Calculated properties

Q: What does r2SCAN+D4 give for Hf2GeTe2 [R-3m]?
A: The D_calc is 8.75 g cm⁻³, the formation energy with respect to competing phases is 11 meV/atom and the Fermi-level density of states is 0.25 per eV per atom.

Q: What does r2SCAN meta-GGA give for a TiSnO3(01-11) slab [R3m]?
A: The surface energy per unit area is 0.71 J/m2.